Computed values

With PBEsol, we obtain for a sheet of ReSSe (remark: without LO-TO splitting) a highest Γ-point phonon frequency of 379 cm-1.
Calculations on Li2SeO [P63mc] with MACE-MPA-0 (machine-learned potential) (remark: without LO-TO splitting) yield a highest Γ-point phonon frequency of 542 cm-1.
With LDA, we obtain for wurtzite CdSe [P63mc] (remark: without LO-TO splitting) a highest Γ-point phonon frequency of 193 cm-1.
With PET-OMat-S (machine-learned potential), we obtain for Si<sub>3</sub>Sb<sub>4</sub> [P31c, trigonal] (remark: without LO-TO splitting) a highest Γ-point phonon frequency of 331 cm-1.
Calculations on aluminium niobate (AlNbO<sub>4</sub>) [I4<sub>1</sub>/a, tetragonal] with MACE-MPA-0 (machine-learned potential) (remark: without LO-TO splitting) yield a highest Γ-point phonon frequency of 747 cm-1.
Calculations on GaAl<sub>2</sub>PAs<sub>2</sub> [P3m1, trigonal] (-1% (0001) biaxial strain) with PBEsol (remark: without LO-TO splitting) yield a highest Γ-point phonon frequency of 420 cm-1.
Calculations on ordered Na<sub>0.5</sub>Li<sub>0.5</sub>Ba<sub>3</sub>N [P-6m2, hexagonal] with RPBE (remark: without LO-TO splitting) yield a highest Γ-point phonon frequency of 380 cm-1.
Calculations on NiCu2Zn [P4/mmm] (+1.5% uniaxial strain along [001]) with PBE (remark: without LO-TO splitting) yield a highest Γ-point phonon frequency of 244 cm-1.
With PBE, we obtain for rhodium sesquioxide (Rh<sub>2</sub>O<sub>3</sub>) [R-3c, rhombohedral] (+1% (0001) biaxial strain) (remark: without LO-TO splitting) a highest Γ-point phonon frequency of 579 cm-1.
With PET-MAD-S 1.6 (machine-learned potential), we obtain for Be3La2Sb4 [P-6m2] (remark: without LO-TO splitting) a highest Γ-point phonon frequency of 557 cm-1.
Calculations on ZnSnO3 [C2/m] with PBEsol (remark: without LO-TO splitting) yield a highest Γ-point phonon frequency of 664 cm-1.
Calculations on ScNbO4 [P-4m2] with MACE-MPA-0 (machine-learned potential) (remark: without LO-TO splitting) yield a highest Γ-point phonon frequency of 613 cm-1.